ordered In$_{0.8}$Ga$_{0.2}$As$_{0.2}$Sb$_{0.8}$ (space group No. 44), +1.2% biaxial strain parallel to (001); PET-OMat-S (machine-learned potential); strain energy E$_s$: 1.629 meV/atom; average in-plane stress (tensile positive): 0.639 GPa
CaPtPb$_2$O$_6$ (space group No. 65), under an applied pressure of 2.5 GPa; DFT-LDA (remark: doubtful); DOS within ~0.2 eV of E$_F$: 0.251 states/eV per atom
ordered Mg$_{0.5}$Hg$_{0.5}$Se (space group No. 31); DFT-LDA; ΔH$_f$: -0.67 eV atom⁻¹
Cd$_4$Zn$_3$S$_5$Te$_2$ (space group No. 160), under an applied pressure of 1.5 GPa; GGA-PBEsol; lowest ω$_{opt}$(Γ) (< 0 if imaginary): 14.23 cm⁻¹
GaB2NSb2 (space group P3m1); AM05; volume per atom: 16.3 Å^3/atom
Ni$_2$Al (space group No. 36), under an applied pressure of 5 GPa; MACE-MPA-0 (machine-learned potential) (remark: without LO-TO splitting); top zone-centre optical mode: 367 cm⁻¹
Ga$_2$O$_3$ (space group No. 148); DFT-LDA; calculated E$_g$ (direct): 2.982 eV; vs experimental value: Ga2O3 (β, monoclinic, C2/m): smallest direct gap 4.76 eV
Sr2HfPtO6 (space group C2/m), -1.5% biaxial strain in the (001) plane; r2SCAN meta-GGA; lowest ω$_{opt}$(Γ) (< 0 if imaginary): 72.09 cm⁻¹; mean electronic dielectric constant ε$_∞$: 5.109; directionally averaged long-wavelength refractive index: 2.260
W10AgAu (space group C2/m); HSE06 hybrid DFT; volume per atom: 16.1 Å^3/atom
ordered In$_{1.5}$Al$_{2.5}$P$_3$Bi (space group No. 160); vdW-DF-cx; DOS within ~0.4 eV of E$_F$: 0.145 states/eV per atom
Sr$_3$GeO$_5$ (space group No. 215); MS1; ΔH$_f$: -2.64 eV atom⁻¹
TiSiO$_4$ (space group No. 82), +1.5% biaxial strain parallel to (001); GGA-PBEsol (remark: doubtful); shortest O–neighbor distance in the first coordination shell: 1.626 Å
CaLaAgSe$_3$ (space group No. 11); r2SCAN meta-GGA; volume per atom: 26.2 Å^3/atom
BaSrPdMg (space group No. 160); GGA-PBEsol; elastic stiffness c33: 21.52 GPa; elastic stiffness c44: 7.16 GPa; isotropically averaged Drude plasma energy: 2.672 eV; bare in-plane plasma frequency ω$_p$,ab: 2.740 eV; c-axis Drude plasma frequency: 2.531 eV; direction-averaged ρλ: 30.63 10⁻¹⁶ Ω m²
NbWPt$_2$ (space group No. 47); r2SCAN meta-GGA; volume per atom: 15.7 Å^3/atom
SrNiSn$_2$Si (space group No. 107); HSE06 hybrid DFT; elastic stiffness c33: 126.6 GPa; elastic stiffness c44: 44.47 GPa; Poisson's ratio (Hill): 0.254; isotropic aggregate V$_P$: 4.575 km s⁻¹; polycrystalline shear wave velocity: 2.627 km s⁻¹; Debye temperature from elastic constants: 311.2 K
Nb$_2$RhSi$_2$ (space group No. 127); r2SCAN meta-GGA; phonon-limited basal-plane resistivity at 300 K: 80.77 uOhm cm; phonon-limited resistivity along the c axis at 300 K: 76.93 uOhm cm; e-ph coupling constant: 0.534; electron mean free path at 300 K: 2.626 nm
Cu$_2$InBS$_4$ (space group No. 82); PET-OMAD-S (machine-learned potential); volume per atom: 17.1 Å^3/atom
Ta$_2$Ru$_3$Al (space group No. 65); GGA-PBEsol; ρ(300 K): 68.1 uOhm cm
LaTaSbO (space group No. 129); DFT-LDA; DOS within ~0.2 eV of E$_F$: 0.584 states/eV per atom
SbAsN$_6$ (space group No. 146); r2SCAN meta-GGA; crystal density: 4.950 g cm⁻³; average nearest-neighbour interatomic distance: 1.580 Å; unit cell dimension a: 7.048 Å; cell length c: 6.569 Å; d$_{avg}$ (N site to first-shell neighbours): 1.545 Å
AgPdSn (space group No. 38), same cell size and shape as AgInSn; HISS; DOS within ~0.2 eV of E$_F$: 0.335 states/eV per atom; average v$_F$: 8.889 10⁵ m/s
Nb2Se (space group P4/nmm); r2SCAN+D3(BJ)-ATM; DOS within ~0.4 eV of E$_F$: 0.545 states/eV per atom
La2Mn2O3Te2 (space group I4/mmm), on the lattice of La2Mn2O3Se2; TASK; calculated E$_g$ (direct): 1.888 eV
Sr$_2$P (space group No. 166); HSE06+D3(BJ); calculated E$_{gap}$: 0.00 eV
CsY2TlSe4 (space group P-6m2), +0.5% uniaxial strain along [0001]; r2SCAN meta-GGA; ⟨ε$_⊥$⟩: -0.122 %
FeNi$_3$Al$_4$ (space group No. 123); r2SCAN meta-GGA; volume per atom: 11.7 Å^3/atom
GaSb3Se4Te2 (space group R3m), -0.8% biaxial strain in the (0001) plane; r2SCAN meta-GGA; DOS within ~0.2 eV of E$_F$: 0.065 states/eV per atom
Ca$_4$HgO$_5$ (space group No. 87), same cell size and shape as Cd$_4$HgO$_5$; r2SCAN meta-GGA (remark: without LO-TO splitting); top zone-centre optical mode: 421 cm⁻¹
Hg4SSeTe2 (space group R-3m), at 1.5 GPa; r2SCAN meta-GGA; DOS within ~0.2 eV of E$_F$: 0.535 states/eV per atom
wolframite-type ScNbO$_4$ (space group No. 13); GGA-PBEsol (remark: without LO-TO splitting); top zone-centre optical mode: 808 cm⁻¹
IBrCl$_2$ (space group No. 2); r2SCAN+D3(BJ); calculated E$_g$ (direct): 1.694 eV